rock-salt ScN (space group Fm-3m), (001) surface, slab thickness = 20.1 Å; DFT-PBEsol; avg. NN distance r_NN 2.205 Å; z_max − z_min of the slab's atomic positions 17.77 Å; min. internuclear distance 2.162 Å
GeSiN2O (space group Cm), (010) surface, slab thickness = 6.0 Å; PET-OMAD-S (machine-learned potential); E_surf 1.90 J/m²
Ni3Zn (space group Pm-3m); DFT-PBEsol; a-axis length 3.523 Å
4H-SnS2, nanosheet, 2-layer stack; PBE+D3(BJ); cleavage energy E_cl 0.33 J/m²
ordered Ge0.5Si0.5C (space group R3m), neutral copper at an interstitial site (Cu_i), 28-atom supercell, referenced to the pure elements; DFT (LDA) (remark: doubtful: it includes the strain energy of another functional's geometry); ΔE_f 3.84 eV
Mg6O5S (space group P2/m), neutral magnesium vacancy (VMg) (site 2 of 4), 24-atom supercell, referenced to the pure elements; PBE+D3 (remark: doubtful: it includes the strain energy of another functional's geometry); ΔE_f 6.01 eV
MoSTe, sheet; LAK (remark: doubtful); ionization energy 6.11 eV
TiSi (space group Cmmm), (010) surface, slab thickness = 8.3 Å; DFT-PBE; electron work function 3.59 eV
Au (space group Fm-3m), (111) surface, 7.1 Å film; PBEsol+D3; DOS within ~0.2 eV of E_F 0.279 states/eV per atom
Au2InGa2 (space group P63/mmc), (0001) surface, 13.2 Å film; DFT-PBE; avg. NN distance r_NN 2.661 Å; z_max − z_min of the slab's atomic positions 10.95 Å; min. internuclear distance 2.582 Å
GaB2As3 (space group P3m1), cadmium replacing boron (CdB) (site 1 of 4), 1-in-16 replacement; DFT-PBEsol; energy of substitution 0.74 eV
InGaSSe (space group R3m), nanosheet, 2-layer stack; PBE+D3(BJ); electron affinity χ 4.66 eV
W3Se5S, sheet; SCAN; formation energy from the elements -0.56 eV per atom
α-Co (space group P6_3/mmc); DFT-PBEsol; magnetic moment per atom 1.57 μ_B/atom; vs experimental value: saturation moment per atom 1.72 μB (from saturation magnetisation)
HgIn, thin (11-20)-oriented layer, ≈7-Å-thick layer; DFT (LDA); electron work function 4.42 eV
CoCuAl2 (space group P4/mmm), (110) surface, slab thickness = 8.0 Å; PW91; DOS within ~0.2 eV of E_F 0.512 states/eV per atom; spin polarization near E_F -6.43 %; largest local spin magnetic moment μ_spin 0.269 μ_B